First-principles data

At the DFT-PBE level, Sn2CuAu in P-3m1 (remark: doubtful: the cell and its end members may not have kept one structure) shows a SnCu–SnAu mixing energy (P63/mmc endmembers as reference) of -13.90 meV per atom.